DFT results

r2SCAN+rVV10 gives a surface Ti atom (bonded to 6 O; 1.5 Å below the adsorbate-free surface's top heavy atom) beside reacted MoF6 (split into F5MoO (with O from the slab, on Ti) and F (on Ti)) on TiO₂(001) (anatase, hydroxylated, terminal OH at 4.7 nm⁻²) (coverage 0.78 × 10¹⁴ cm⁻²) (remark: the real surface's full reconstruction is left out; other products may be lower) a shortest Ti–O bond length of 1.82 Å and a longest Ti–O bond of 2.12 Å.
r2SCAN+rVV10 gives a surface Ti atom (bonded to 3 O, and to 2 O of the adsorbate; 0.9 Å above the adsorbate-free surface's top heavy atom) beside reacted H2O2 (split into 2 × OH (on Ti)) on TiN(111) with a complete O monolayer at the would-be N positions and 1/3 ML of H bound to O (coverage 1.08 × 10¹⁴ cm⁻²) (remark: an idealized termination; other products may be lower) a shortest Ti–O bond length of 1.84 Å, a longest Ti–O bond of 2.27 Å, a min. Ti-O bond length (O in adsorbate) of 1.87 Å and a d_max(Ti–O) to the adsorbate of 1.89 Å.